Computed values

At the r2SCAN meta-GGA level, the Nᵢ–V_Ni center in Ni₅Al₃ (Cmmm) (V_Ni on the 2a site, axes chosen with a < b) shows a point-defect relaxation volume from a 192-site supercell calculation of 5.0 Å³, a shortest defect–Al distance of 1.87 Å, a distance from the N defect atom to the center of the vacant site of 1.69 Å and a Bader charge of the N defect atom of -2.09 e.

According to DFT-LDA, the polar o-phase of Hf₀.₅Zr₀.₅O₂ (Pca2₁) ((101) film, biaxial strain ε = -2%, one Hf₁₆Zr₁₆O₆₄ quasirandom cell, lowest-lying unconstrained +P to −P path found, 32 f.u.) (remark: not checked against measurements) has a ferroelectric switching barrier of 39.9 meV per formula unit.

According to binary-encounter-Bethe (BEB) theory on G0W0 levels//ωB97X-D3(BJ), gaseous SiMe(OH)2 (name: dihydroxo(methyl)silicon) (remark: not checked against measurements) has an electron-impact TICS at 8 eV of 0.00807 Å², an electron-impact TICS at 10 eV of 0.256 Å², an electron-impact TICS at 12 eV of 0.494 Å², an electron-impact TICS at 15 eV of 1.35 Å², an electron-impact TICS at 20 eV of 3.53 Å² and an electron-impact TICS at 30 eV of 6.77 Å².

According to RPBE on rescaled rev-vdW-DF2 geometries, Ta substituted for a single top-layer atom at the (100) face of ferromagnetic Ni (remark: the same calculation in rev-vdW-DF2 missed its lab check on pure metals) has a substitution energy of Ta for Ni relative to solid Ta and ferromagnetic bulk Ni of -0.52 eV and a seg. energy (ref. like site at depth 5.2 Å, negative favors this site) of 0.39 eV.

At the HSE06 hybrid DFT level, Ge on Zr's site next to Ge on Zr's site in monoclinic ZrO2 (P21/c) (charge -1, spin 1/2, about C1 symmetry, nucleus: Ge with 3 O at 1.83 to 1.87 Å, part of the defect and with the most spin) (remark: this charge is never the stable one; the isotropic part lacks core polarization) shows a ⁷³Ge hyperfine principal value A_1 (ordered by increasing magnitude) of -1012 MHz, an intermediate-magnitude principal value of the ⁷³Ge hyperfine tensor of -1013 MHz and a ⁷³Ge principal hyperfine coupling constant (largest in magnitude) of -1059 MHz.

According to r2SCAN on PBEsol geometries, O atoms randomly occupying interstitial sites in RhSi (Pnma) (N_defects/N_sites = 12.0/100) (remark: a cell changed shape, which a film might not allow) has a density of states at the Fermi level of 0.30 states/(eV atom).

At the harmonic transition-state theory on r2SCAN+rVV10//rev-vdW-DF2 level, the reaction Si3H8* + F* → SiH3SiH2SiH2* + HF* on Si-terminated ZrSi2(021) (axes c < a < b) (remark: the same calculation in rev-vdW-DF2 missed its lab check on barriers; the path may rise further; a lower path, on which other bonds change too, may exist; only an estimate, as no saddle converged) shows a log10 of the reverse rate coefficient in s⁻¹ per surface site at 300 °C, for unit coverages of the reacting species of 5.7.

According to harmonic transition-state theory on optB88-vdW//rev-vdW-DF2, the reaction SiH2I2* → SiH2I* + I* on Si-terminated PtSi(011) (axes b < a < c) precovered with 4.4 PF3 per nm² (1.58 nm² of surface per periodic cell) (remark: the same calculation in rev-vdW-DF2 missed its lab check on clean surfaces' barriers; the layer rearranges into a lower form than its reference; an adsorbed state may be short-lived; the surface itself rearranges; the layer rearranges into a higher form than its reference, and a lower one may exist; the layer has a lower arrangement that the search missed; the search may have missed a lower arrangement of the layer) has a log10 of the reverse rate coefficient in s⁻¹ per surface site at 300 °C, for unit coverages of the reacting species of 1.1.